Calculated properties

optPBE-vdW gives ZnPb3Te4 (space group R3m) an electron effective mass m* of 0.57 m_0.
PBEsol predicts that the indium gallium sulfide InGaS2 (space group Pmn2_1, orthorhombic) (remark: doubtful: it relaxed to a cell whose proportions differ from the given one's by over 8%) has an electron effective mass m* of 0.26 m_0.
PBEsol predicts that Cs2TiTeO6 (space group Fm-3m, cubic) has an electron effective mass m* of 0.44 m_0.
HLE17 predicts that MgCdZn2Se4 (space group P-42m) has an electron effective mass m* of 0.18 m_0.
r²SCAN gives the magnesium lead selenide MgPb2Se3 (space group P-3m1, trigonal) ((0001) in-plane biaxial strain of +1.2%) (remark: doubtful) an electron effective mass m* of 0.26 m_0.
HSE06 predicts that the cadmium tin oxide CdSnO3 (space group R3c, rhombohedral) has an electron effective mass m* of 0.21 m_0.
r²SCAN gives LaBS3 (space group C2/m) (remark: doubtful: two programs disagree under PBEsol) an electron effective mass m* of 0.80 m_0.
r2SCAN+D3(BJ) gives the sodium aluminum gallium sulfide Na2AlGaS4 (space group I-4, tetragonal) an electron effective mass m* of 0.32 m_0.
r²SCAN gives the indium aluminum nitride In4AlN5 (space group R3m, rhombohedral) an electron effective mass m* of 0.05 m_0.
PBEsol gives Na2PbCl4 (space group Cmmm) (remark: doubtful) an electron effective mass m* of 0.67 m_0.
SCAN gives HfAuAl (space group F-43m) an electron effective mass m* of 0.36 m_0.
SG4 gives the beryllium zinc sulfide BeZnS2 (space group Pmn2_1, orthorhombic) an electron effective mass m* of 0.39 m_0.
r²SCAN gives Ba3Mg3AsN2H3 (space group R3, rhombohedral) an electron effective mass m* of 0.52 m_0.
r²SCAN predicts that CsGeAs (space group P3m1, trigonal) has an electron effective mass m* of 0.18 m_0.
r2SCAN+D3(BJ)-ATM gives Ba4Sn3GeO12 (space group P1, triclinic) an electron effective mass m* of 0.48 m_0.
r²SCAN predicts that Ba2SrCaC4O12 (space group Pm, monoclinic) (remark: doubtful) has an electron effective mass m* of 0.99 m_0.
r²SCAN gives BeZnGe2Sb4 (space group I-4) (remark: doubtful) an electron effective mass m* of 0.18 m_0.
vdW-DF2 predicts that YScO2H2 (space group P-4m2, tetragonal) has an electron effective mass m* of 1.01 m_0.
PBEsol gives the barium strontium zinc phosphide BaSrZnP2 (space group Cmc2_1, orthorhombic) an electron effective mass m* of 0.33 m_0.
HSE06 predicts that CsRbH4As2 (space group Pm) has an electron effective mass m* of 0.35 m_0.
PBEsol predicts that MgLa2ZrO6 (space group R-3) has an electron effective mass m* of 2.12 m_0.
WC predicts that SnSbO2I (space group I4mm, tetragonal) has an electron effective mass m* of 0.28 m_0.
rev-vdW-DF2 predicts that RbCu3OSe (space group P3m1, trigonal) has an electron effective mass m* of 0.52 m_0.
r²SCAN predicts that Sr5S4Te (space group I4/m) (remark: doubtful) has an electron effective mass m* of 0.41 m_0.